Computed values

formula & symmetry & system & theory & remark & result \\
\hline
Hg7Se3Te4 & Cm & - & r2SCAN & - & lattice parameter a 7.850 Å; length of lattice vector b 4.532 Å; lattice parameter c 26.03 Å \\
Pb6Sn2Se3Te5 & Amm2 & neutral Te monovacancy (site 4 of 4), 32-atom supercell, referenced to the pure elements & LAK & doubtful: it includes the strain energy of another functional's geometry & formation enthalpy 1.48 eV \\
LaBrI2 & P21/m & neutral I vacancy (site 2 of 2), 32-atom cell & HSE06 & - & calculated largest gap near E_F 2.679 eV; calculated energy of the lowest unoccupied state relative to the highest occupied state 0.682 eV; total magnetic moment per cell 1 μB; highest spin moment of any atom 0.187 μB \\
Pd4Zn2SnGe & P4/mmm & - & LDA & - & D(E) averaged from about 0.4 eV below to about 0.4 eV above E_F 0.380 states/eV per atom \\
La8As3PSe4 & R-3m & substitutional S on the Se site (site 1 of 2), 1 in every 8 substituted & PBEsol & - & D(E) averaged from about 0.4 eV below to about 0.4 eV above E_F 0.431 states/eV per atom \\
1T-titanium disulphide & P-3m1 & substitutional Cd on the Ti site, 1 in every 9 substituted & rVV10 & - & substitution energy 4.75 eV \\
beta-chromium heminitride & - & (10-10)-oriented surface, 8.2 Å thick & LDA & - & D(E) averaged from about 0.2 eV below to about 0.2 eV above E_F 0.846 states/eV per atom \\
CsAg3F6 & P1 & substitutional Hg on the Ag site (site 1 of 3), 1 in every 9 substituted & HSE12s & doubtful & calculated largest gap near E_F 2.782 eV \\
Yb4H4BrCl3 & I4mm & - & TPSS & 4f levels left out & calculated band-gap energy 4.55 eV \\
TiRuRhIn & F-43m & - & SevenNet-0 (machine-learned potential) & without LO-TO splitting & ω_max(Γ) 178 cm⁻¹ \\
SrRuNiSi2 & I-4m2 & (1 0 0)-oriented surface, 4.0 Å thick & r2SCAN & - & surface energy per unit area 1.60 J/m^2 \\
HfCo2NiSi5 & P3m1 & substitutional Ge on the Si site (site 5 of 5), 1 in every 20 substituted & r2SCAN+rVV10 & - & D(E) averaged from about 0.4 eV below to about 0.4 eV above E_F 0.348 states/eV per atom \\
InGa4P4Sb & Imm2 & - & PBEsol & - & lowest zone-centre optic mode frequency (negative when imaginary) 31.03 cm⁻¹ \\
orthorhombic silicon(IV) sulfide & - & substitutional C on the S site, 1 in every 24 substituted & MACE-MPA-0 (machine-learned potential) & doubtful: it includes the strain energy of another functional's geometry & substitution energy 4.62 eV \\
B2 TiRu & - & substitutional Y on the Ru site, 1 in every 16 substituted & HSE06 & - & substitution energy 5.69 eV \\
La2Ni4AgP3 & P-4m2 & - & r2SCAN & - & D(E) averaged from about 0.4 eV below to about 0.4 eV above E_F 0.529 states/eV per atom \\
NbCoNiAl & F-43m & (1 1 0)-oriented surface, 8.3 Å thick & r2SCAN & - & magnetic moment 0.27 μB/atom \\
Nb2AlC MAX phase & - & substitutional La on the Nb site, 1 in every 16 substituted & r2SCAN & - & D(E) averaged from about 0.4 eV below to about 0.4 eV above E_F 0.362 states/eV per atom \\
Ba8Bi5Te & I-4 & - & optB88-vdW & - & D(E) averaged from about 0.4 eV below to about 0.4 eV above E_F 0.683 states/eV per atom \\
CaMgLa2 & P4mm & (1 1 0)-oriented surface, 7.8 Å thick & r2SCAN+SOC & - & calculated band-gap energy 0.00 eV \\
σ-dinickel diphosphate & - & - & r2SCAN & not the ground state & ΔE_f -1.99 eV atom⁻¹ \\
V5Se4 & I4/m & substitutional La on the vanadium site (12-fold site), 1 in every 15 substituted & r2SCAN & - & lattice parameter a 9.486 Å; lattice parameter c 3.334 Å; mean dopant-site bond length (CN = 12) 2.823 Å; volumetric strain based on volume per atom 4.604 % \\
BaPb2I6 & R-3m & - & rVV10 & - & lattice parameter a 4.774 Å; lattice parameter c 61.81 Å \\
SrCaGe & P4/nmm & substitutional In on the Ca site, 1 in every 8 substituted & HSE06 & - & calculated energy of the lowest unoccupied state relative to the highest occupied state 0.000 eV \\